a Si dangling bond (backed by three C) near the interface of SiO2 on the polar faces of 4H-SiC, 0.8 Å into the 4H-SiC from interface 1, the Si face, (0001), of 4H-SiC against SiO2, total charge 0, reaction: Si-F → bare Si + F in a nearby bond by DFT-r2SCAN (remark: one path at one site in one model; the bonds that change differ from those named; not checked against measurements) -> forward activation energy 1.89 eV, energy of the transition state relative to the final state 0.32 eV, reaction energy, ΔE 1.56 eV
near-interface Ge dangling bond with three Ge–Si back bonds in the SiO₂/unstrained Si₀.₇₅Ge₀.₂₅(001) system, 0.5 Å into the Si0.75Ge0.25 from interface 2, total charge 0, reaction: Ge• + H2O → Ge-OH + H by HISS (remark: one path at one site in one model; the released atom ends up bonded, not free; an end point may not be fully relaxed; the path dips below its start; the reactants have a lower arrangement; not checked against measurements) -> forward activation energy 1.11 eV, reaction energy, ΔE 0.24 eV